Within GGA-PBEsol, As_{S} in corderoite (Hg3S2Cl2) (on 1 of 8 sublattice sites) (remark: doubtful: it includes the strain energy of another functional's geometry) is found to have a substitution energy of 1.49 eV.
Within AM05, Ga substituting for Si in stannite Cu2HgSiTe4 [I-42m] (1 in 4) (remark: doubtful: it includes the strain energy of another functional's geometry) is found to have a substitution energy of -0.61 eV.
Pb_{Li} (site 2 of 2) in Li2CdSiGe2 [R3m] (on 1 of 8 sublattice sites) was studied in TPSS (remark: doubtful: it includes the strain energy of another functional's geometry), where its substitution energy equals 1.82 eV.
Sb_{Se} in Sn2SSe [R-3m] (on 1 of 7 sublattice sites) was studied in SevenNet-0 (machine-learned potential), where its substitution energy equals 0.90 eV.
Si_{Ga} in InGaZnO4 (IGZO) [R3m] (on 1 of 4 sublattice sites) was studied in GGA-PBEsol, where its substitution energy equals -1.09 eV.
Within PET-OMat-S (machine-learned potential), Cd_{Sn} (3-fold site) in Sn4As3 [R-3m] (on 1 of 16 sublattice sites) is found to have a substitution energy of 0.31 eV.
Within GGA-PBEsol, Al_{Si} (next to 2 C) in CSi3 [P-4m2] (on 1 of 24 sublattice sites) is found to have a substitution energy of -0.85 eV.
Within PBE+D3(BJ), As substituting for Se (site 3 of 4) in TaNbW2Se8 [Pmm2] (1 in 16) is found to have a substitution energy of 1.67 eV.